Calculated properties

- low-density amorphous InGaZnO4 (5.53 g/cm³), O atom (bonded to 1 In, 1 Ga and 2 Zn at 1.84 to 2.47 Å), defect-free, quenched sample 2: LAK on r²SCAN geometries (remark: such values missed their lab check; a learned potential made the glass) ¹⁷O quadrupole coupling constant (C_Q) 3.35 MHz